{"formula": "ScRuGa", "sg": "P-62m, No. 189", "xc": "MS0", "enthalpy of formation [eV/atom]": -0.68}
{"formula": "LiMoOsAl", "sg": "F-43m, No. 216", "xc": "mBEEF", "volume [Å³ per atom]": 13.4}
{"formula": "lutetium niobate", "sg": "Cmcm, No. 63", "xc": "vdW-DF-C09", "remark": "doubtful: it includes the strain energy of another functional's geometry", "enthalpy of formation [eV/atom]": -3.21}
{"formula": "LuH2O2Cl", "sg": "P21/m, No. 11", "xc": "hybrid DFT (HSE06)", "lowest optical-branch frequency at the BZ center (negative for an imaginary mode) [cm^-1]": 97.46}
{"formula": "ZrTi2AgN", "sg": "P4/mmm, No. 123", "case": "-1% uniaxial strain along [110]", "xc": "hybrid DFT (HSE06)", "lowest optical-branch frequency at the BZ center (negative for an imaginary mode) [cm^-1]": 120.0}
{"formula": "CaAuC2", "sg": "Amm2", "case": "on the lattice of CaNiC2", "xc": "DFT (PBEsol)", "average DOS within approximately ±0.2 eV of the Fermi level [states/eV per atom]": 0.185, "average Fermi velocity [10⁵ m/s]": 5.767, "polarization-averaged intraband plasma energy [eV]": 3.798, "orientation-averaged ρλ product [10⁻¹⁶ Ω m²]": 21.38}
{"formula": "Sc4Sb2AsTe", "sg": "Cmmm, No. 65", "xc": "DFT (r2SCAN)", "bulk modulus B0 [GPa]": 74}
{"formula": "wurtzite magnesium telluride", "sg": "P63mc, No. 186", "case": "-0.75% biaxial strain in the (0001) plane", "xc": "PET-OMAD-S+D3(BJ) (machine-learned potential)", "lowest optical-branch frequency at the BZ center (negative for an imaginary mode) [cm^-1]": 27.77, "mean phonon thermal conductivity κph at a temperature of 300 K [W m-1 K-1]": 6.119, "κL perpendicular to c at 300 K [W m-1 K-1]": 5.691, "κL along the c axis at 300 K [W m-1 K-1]": 6.973, "orientation-averaged phonon thermal conductivity at 300 K for isotopically pure material [W m-1 K-1]": 6.311}
{"formula": "RhCu2In", "sg": "P4/mmm, No. 123", "xc": "MACE-MPA-0 (machine-learned potential)", "bulk modulus B0 [GPa]": 138}
{"formula": "In3AlN3P", "sg": "Cm, No. 8", "xc": "DFT-LDA", "enthalpy of formation [eV/atom]": -0.41}
{"formula": "Ti3Mo2", "sg": "R-3m, No. 166", "xc": "rMS-RPBEl", "volume [Å³ per atom]": 16.3}
{"formula": "VInSbF6", "sg": "P3, No. 143", "xc": "DFT (PBEsol)", "enthalpy of formation [eV/atom]": -2.13}